r2SCAN, with independent particles run on cubic Ru₄Hf₃Er (Im-3m) finished: imaginary part of the film's refractive index at 365 nm = 2.35, film n at 365 nm = 3.51
r2SCAN meta-GGA run on Ca3Mn2P4 (C2/m) finished: largest atomic magnetic moment = 3.70 Bohr magnetons, magnetization = 0.00 T, energetic preference for ferromagnetism over the lowest-lying alternative ordering = -305 meV per magnetic atom
r2SCAN meta-GGA run on orthorhombic Mo₂Si (Fddd) finished: calculated band gap = 0.0 eV
r2SCAN meta-GGA run on scheelite-type BaMoO4 (I41/a), (114) surface finished: specific surface energy = 0.5 J/m2
r2SCAN meta-GGA run on rhombohedral Al₆Ge₄O₁₅ (R3) finished: heat of formation = -2.6 eV/atom
phonons at Γ and the response to a field (r2SCAN+rVV10) run on gamma′-vanadium(V) oxide, temperature: 900, bands: hse06, carriers: electrons, doping: 19 finished: low-frequency dielectric constant used as input to AMSET = 22.9, effective polar-mode energy Epo = 79 meV
r2SCAN meta-GGA run on cubic lithium aluminum oxide (Ia-3d) finished: shear modulus G = 45 GPa, Young's modulus E = 117 GPa
r2SCAN meta-GGA run on tetragonal In₂BeTe₄(101) surface (I-4) finished: specific surface energy = 0.4 J/m2